First-principles data

[LDA on r²SCAN+rVV10 geometries] a free-standing (101) film of 6 cation layers cut from tetragonal (P42/nmc) Hf0.5Zr0.5O2, indexed on a 3.6 × 3.6 × 5.2 Å cell, Hf and Zr in alternate planes, bare, doped with 1 Si for Hf per 45 Å² cell, dopants in the outermost cation layer (remark: the same calculation in r2SCAN+rVV10 missed its lab check; the doped film is only metastable): segregation energy relative to the film center (negative = favorable) = 0.047 eV per Si
[r²SCAN on r²SCAN+rVV10 geometries] slab model of the tetragonal HfO2 (101) surface (P42/nmc, free-standing, 6 cation layers), indexed on a 3.6 × 3.6 × 5.2 Å cell, 1×2 cell, bare, doped with 1 Si for Hf per 89 Å² cell, dopants in the outermost cation layer (remark: the same calculation in r2SCAN+rVV10 missed its lab check; the doped film is only metastable): segregation energy relative to the film center (negative = favorable) = -0.403 eV per Si